Computed values

Within r²SCAN ΔSCF on r²SCAN+rVV10 geometries, an O atom (in O2; bonded to O, and to C of the surface) of reacted O2 (turned into CH3O2 (with CH3 from the slab, on Si)) on a-SiO$_2$ carrying 2.1 trimethylsilyloxy groups and 2.1 OH per square nanometre (adsorbate coverage of 0.69 per nm²) (remark: not checked against measurements; one small patch, and a learned potential made the glass; the surface is metastable, as it has a lower form; other products may be lower; less sure, as electrons probably drifted into a level that the hole pulls down) is found to have an O 1s core-level shift with respect to O bound to 2 H atoms in gaseous H$_2$O of -1.35 eV and an O 1s final-state shift (screening part only) vs. O bonded to 2 H in H$_2$O(g) of -2.78 eV.
Within HSE06 ΔSCF on r²SCAN geometries, the aluminum-vacancy pair ($\mathrm{Al_{La}}$–$\mathrm{V_{O}}$) in hexagonal lanthanum oxide (charge +2, on the O site with 6 La at 2.73 Å and the O site with 4 La at 2.37 to 2.45 Å, atom: O with 1 Al at 1.80 Å and 3 La at 2.45 to 3.00 Å, 1.8 Å from the defect) (remark: such values missed their lab check) is found to have an O 1s XPS chemical shift vs. the equivalent site in the defect-free crystal of 0.53 eV and an O 1s core-level shift with respect to the site-averaged pristine bulk value of 0.66 eV.
Within r²SCAN ΔSCF on HSE06 geometries, an O atom (bonded to 2 Al at 1.83 to 1.89 Å and 1 Ga at 1.91 Å; 2.5 Å from the defect's centre; 1.0 Å into the amorphous Al2O3 from the interface at the Ga face (0001) of Al0.25Ga0.75N) at an O vacancy (charge 0; 3.0 Å into the amorphous Al2O3 from the interface at the Ga face (0001) of Al0.25Ga0.75N) in a stack of Al$_2$O$_3$-on-Al$_{0.25}$Ga$_{0.75}$N heterostructure with (0001) substrate orientation (remark: atoms' shifts narrowly missed their lab check; one small model of the interface; the glass has partly ordered) is found to have a ΔBE (O 1s, same atom, with defect minus without) of -0.28 eV.
Within HSE06 ΔSCF, an O atom (bonded to 2 Hf at 1.90 to 2.03 Å with an angle of 127°; 4.1 Å from the defect's centre; 2.4 Å into the amorphous HfO2 from the interface) at an O vacancy (charge +1; spin moment 1 μB; 3.2 Å into the amorphous HfO2 from the interface) in a stack of HfO2 on Si(001) (remark: atoms' shifts narrowly missed their lab check; one small model of the interface; the mean of any spin-split line; not converged with the cell's size) is found to have an O 1s XPS peak shift toward higher binding energy from the average position inside the amorphous HfO$_2$ before the defect is introduced of 0.15 eV.
An O atom (neighbours In at 2.07 Å (which has 5 O), In at 2.21 Å (6 O), In at 2.26 Å (6 O), In at 2.51 Å (5 O); 2.67 Å from the defect) at an O vacancy (charge 0; the missing O was bonded to 4 In; nearest metals In at 1.4 Å, In at 2.0 Å, In at 2.4 Å, In at 2.5 Å and Zn at 3.3 Å) in amorphous oxide of In and Zn in the atomic ratio 1:1 was studied in LAK ΔSCF on r²SCAN geometries (remark: not checked against measurements; a learned potential made the glass), where its ΔBE(O 1s) relative to the O mean in the defect-free film equals -0.23 eV.
Within r²SCAN ΔSCF, an O atom (neighbours Ga at 1.85 Å (which has 4 O), Ga at 1.89 Å (4 O), Ga at 1.98 Å (5 O), In at 2.49 Å (6 O); 2.43 Å from the defect) at an O vacancy (charge +2; the missing O was bonded to 1 In, 2 Ga and 1 Zn; nearest metals In at 2.0 Å, Ga at 2.3 Å, Zn at 2.4 Å, Ga at 2.4 Å and In at 2.7 Å) in amorphous In-Ga-Zn-O (In:Ga:Zn = 1:3:2) (remark: not checked against measurements; a learned potential made the glass; includes a lasting rearrangement of the glass; without the cell's charged background, about 0.2 eV higher per unit of positive charge) is found to have a ΔBE(O 1s) relative to the O mean in the defect-free film of 0.82 eV.
An O atom (bonded to 1 Si at 1.60 Å and 1 Ga at 1.81 Å with an angle of 120°; 3.1 Å from the defect's centre; 0.9 Å into the amorphous SiO2 from the interface at the metal face (0001) of Al0.25Ga0.75N) at a Ga dangling bond (backed by three N) (charge 0; spin moment 1 μB; 0.5 Å into the Al0.25Ga0.75N from the interface at the metal face (0001) of Al0.25Ga0.75N) in a stack of SiO$_2$ on polar Al$_{0.25}$Ga$_{0.75}$N surfaces was studied in PBEsol ΔSCF on HSE06 geometries (remark: atoms' shifts narrowly missed their lab check; one small model of the interface; the mean of any spin-split line), where its O 1s XPS peak shift toward higher binding energy from the average position inside the amorphous SiO$_2$ before the defect is introduced equals -1.59 eV.
Within HSE06 ΔSCF on r²SCAN geometries, C on O's site next to interstitial H in monoclinic ZrO2 [P21/c] (charge +3, on the O site with 3 Zr at 2.05 to 2.16 Å, atom: O with 1 C at 1.46 Å and 3 Zr at 2.17 to 2.30 Å, 1.5 Å from the defect) (remark: such values missed their lab check) is found to have an O 1s XPS chemical shift vs. the equivalent site in the defect-free crystal of 2.50 eV and an O 1s core-level shift with respect to the site-averaged pristine bulk value of 2.25 eV.
An O atom (of a hydroxyl; neighbours In at 2.25 Å (which has 6 O), In at 2.36 Å (6 O), In at 2.37 Å (4 O); H at 0.999 Å; 1.0 Å from the defect) at interstitial H (charge -1; as a hydroxyl; nearest metals In at 2.6 Å, In at 2.6 Å, In at 2.7 Å, Ga at 3.1 Å and In at 3.1 Å) in amorphous In-Ga-Zn-O (In:Ga:Zn = 4:1:1) was studied in LAK ΔSCF on r²SCAN geometries (remark: a learned potential made the glass; metals trap two of the electrons, and in HSE06 such forms are almost never as stable as charge +1; includes a lasting rearrangement of the glass; without the cell's charged background, about 0.2 eV higher per unit of positive charge), where its ΔBE(O 1s) relative to the O mean in the defect-free film equals 1.53 eV.
The O atom (of those within 4 Å) whose 1s level changes most at an O vacancy holding one H (charge -1; with two electrons trapped on metals) in amorphous In-Ga-Zn-O (In:Ga:Zn = 10:1:1) was studied in r²SCAN ΔSCF (remark: not checked against measurements; a learned potential made the glass; without the cell's charged background, about 0.2 eV higher per unit of positive charge; most sites may ionize in a larger cell; some sites aren't minima in HSE06; some sites include a lasting rearrangement of the glass; most sites are probably less stable than at charge +1), where its relative O 1s binding energy (O mean in the defect-free film set to zero), mean across the 3 sites with 3 In + 1 Zn coordination equals -0.11 eV and its average O 1s chemical shift for oxygen bonded to 4 In (3 sites, relative to the mean oxygen binding energy in the defect-free film) equals -0.25 eV.
Within RPBE ΔSCF on r²SCAN+rVV10 geometries, an O atom (in CH2O; bonded to C, and to 2 Al of the surface) of the adsorbed product of the step OMe* → H2C=O* + H* (earlier: OMe is adsorbed alone) on bare Al(111) surface (adsorbate coverage of 0.91 per nm²) (remark: not checked against measurements; the product may have lower forms) is found to have a core-level O 1s binding-energy shift (relative to O bonded to H and C in gaseous MeOH, after adding the adsorbate-free surface's work function) of -3.27 eV.
An O atom (neighbours Zn at 1.89 Å (which has 4 O), Ga at 1.95 Å (5 O), In at 2.14 Å (5 O); 2.35 Å from the defect) at interstitial H (charge -1; as H on metal; nearest metals Zn at 1.6 Å, In at 2.0 Å, Zn at 2.4 Å, Zn at 2.6 Å and Zn at 3.2 Å) in amorphous In-Ga-Zn oxide (In:Ga:Zn = 5:1:6) was studied in HSE06 ΔSCF on r²SCAN geometries (remark: not checked against measurements; a learned potential made the glass; usually not the lowest form at this charge; includes a lasting rearrangement of the glass; without the cell's charged background, about 0.2 eV higher per unit of positive charge), where its ΔBE(O 1s) relative to the O mean in the defect-free film equals -0.68 eV.